Calculations on Sr2MgBr6 (C2/m) with DSH yield a calculated bandgap of 5.69 eV. Calculations on Nb2VW3 (P4/mmm) with PBEsol yield a calculated bandgap of 0.00 eV.